According to DFT (PBEsol), anti-CdCl2-type cesium oxide (biaxially strained by -2.4% in the (0001) plane) has a frequency of the lowest Γ-point optical mode (negative values denote imaginary frequencies) of 50.78 cm^-1, an average high-frequency dielectric constant of 4.777 and a directionally averaged long-wavelength refractive index of 2.186. According to rigid-ion Morse (force field), Ca1 O3 Zn2 (space group C2, no. 5) has a frequency of the lowest Γ-point optical mode (negative values denote imaginary frequencies) of 101.6 cm^-1. According to PET-OMat-S (machine-learned potential), Nb1 P2 Ta1 (space group Imm2, no. 44) (biaxially strained by +0.5% in the (010) plane) has a frequency of the lowest Γ-point optical mode (negative values denote imaginary frequencies) of 154.3 cm^-1. According to SevenNet-l3i5 (machine-learned potential), Al2 Ga3 In1 N6 (space group Pm, no. 6) has a frequency of the lowest Γ-point optical mode (negative values denote imaginary frequencies) of 99.37 cm^-1. At the DFT (LDA) level, 1T-nickel ditelluride (space group P-3m1, no. 164) (biaxially strained by +2% in the (0001) plane) shows a frequency of the lowest Γ-point optical mode (negative values denote imaginary frequencies) of 79.66 cm^-1. According to DFT (r2SCAN), hafnium monosilicide (HfSi) (space group Cmmm, no. 65) has a frequency of the lowest Γ-point optical mode (negative values denote imaginary frequencies) of 94.40 cm^-1. At the DFT (PBEsol) level, Ge1 Si7 (space group Pm, no. 6) (ε_[001] = -1.2%, uniaxial) shows a frequency of the lowest Γ-point optical mode (negative values denote imaginary frequencies) of 75.02 cm^-1. At the DFT (PBE) level, Cd1 Hg1 Se2 (space group P3m1, no. 156) (ε_[1-100] = +2.4%, uniaxial) shows a frequency of the lowest Γ-point optical mode (negative values denote imaginary frequencies) of 27.47 cm^-1.